Calculated properties

HSE06 hybrid DFT gives Ga substituting for W in scheelite-type BaWO4 in I41/a (1 in 8) a substitutional energy of 9.44 eV.
r2SCAN meta-GGA predicts that a (001)-oriented Ir2Fe surface in #12 (12.1 Å slab) (remark: not the ground state) has a surface energy of 2.82 J/m2.
DFT (PBEsol) predicts that a (110)-oriented FeLuNO surface in #123 (6.9 Å slab) has a work function φ of 3.04 eV.
r2SCAN meta-GGA predicts that ZrHf2C3 in #12 has a unit cell dimension a of 17.14 Å, a b-axis length of 3.298 Å and a lattice parameter c of 5.713 Å.